Simulation summary

SevenNet-l3i5 (machine-learned potential) gives CoCuAl5 in Cm a formation enthalpy of -0.30 eV/atom.

rev-vdW-DF2 predicts that Mn1 S3 Sb1 in C2/m, #12 has a formation enthalpy of -0.44 eV/atom.